{"compound": "Rb3Tl2Br5", "space_group": "C2/m, no. 12", "method": "r2SCAN+rVV10", "average Bader charge of Rb [e]": 0.83, "average Bader charge of Tl [e]": 0.67, "average Bader charge of Br [e]": -0.77}
{"compound": "La7Ir5In6Ge3", "space_group": "P-6, no. 174", "method": "r²SCAN", "average Bader charge of La [e]": 1.47, "average Bader charge of Ir [e]": -1.52, "average Bader charge of In [e]": -0.06, "average Bader charge of Ge [e]": -0.78}
{"compound": "RbCu4P2", "space_group": "R-3m, no. 166", "method": "r²SCAN", "average Bader charge of Rb [e]": 0.75, "average Bader charge of Cu [e]": 0.21, "average Bader charge of P [e]": -0.80}
{"compound": "Sr2NiCu6Zn", "space_group": "C2/m", "method": "r²SCAN", "average Bader charge of Sr [e]": 1.38, "average Bader charge of Ni [e]": -0.45, "average Bader charge of Cu [e]": -0.36, "average Bader charge of Zn [e]": -0.14}
{"compound": "Sc2Cr4In3C3", "space_group": "C2/c, no. 15", "method": "r²SCAN", "average Bader charge of Sc [e]": 1.61, "average Bader charge of Cr [e]": 0.96, "average Bader charge of In [e]": -0.58, "average Bader charge of C [e]": -1.78}
{"compound": "CaGeIrO5", "space_group": "C2/c", "method": "r²SCAN", "average Bader charge of Ca [e]": 1.65, "average Bader charge of Ge [e]": 2.43, "average Bader charge of Ir [e]": 1.82, "average Bader charge of O [e]": -1.18}
{"compound": "Na3NiGa2O6", "space_group": "C2/m, no. 12", "method": "r2SCAN+U", "average Bader charge of Na [e]": 0.86, "average Bader charge of Ni [e]": 1.42, "average Bader charge of Ga [e]": 1.95, "average Bader charge of O [e]": -1.31}
{"compound": "LiEuP4O12", "space_group": "C2/c, no. 15", "method": "r²SCAN", "average Bader charge of Li [e]": 0.91, "average Bader charge of Eu [e]": 2.31, "average Bader charge of P [e]": 3.89, "average Bader charge of O [e]": -1.56}
{"compound": "ZrFe5", "space_group": "P6/mmm, no. 191", "method": "r²SCAN", "average Bader charge of Zr [e]": 1.61, "average Bader charge of Fe [e]": -0.32}
{"compound": "Pb2NiNpO8", "space_group": "Cmmm, no. 65", "method": "r2SCAN+U", "average Bader charge of Pb [e]": 2.18, "average Bader charge of Ni [e]": 1.41, "average Bader charge of Np [e]": 2.87, "average Bader charge of O [e]": -1.08}
{"compound": "Ti4C2S", "space_group": "Cmcm, no. 63", "method": "r²SCAN", "average Bader charge of Ti [e]": 1.44, "average Bader charge of C [e]": -2.08, "average Bader charge of S [e]": -1.59}
{"compound": "La2Cu2P3", "space_group": "C2/m, no. 12", "method": "r²SCAN", "average Bader charge of La [e]": 1.62, "average Bader charge of Cu [e]": 0.19, "average Bader charge of P [e]": -1.21}